crystal & symmetry & system & functional & surface energy [J/m2] \\
\hline
Bi$_{15}$O$_{24}$Y & P1 & (10$\bar{1}$) surface plane & r2SCAN meta-GGA & 0.23 \\
Ag$_{6}$CaGa$_{2}$ & P4/mmm & (102) surface plane & r2SCAN meta-GGA & 0.96 \\
Cu$_{8}$Ge & I4/mmm & (110) surface plane & DFT (PBEsol) & 1.59 \\
Cu$_{2}$In$_{2}$S$_{3}$Se & C2 & (20$\bar{1}$) surface plane & r2SCAN+rVV10 & 0.65 \\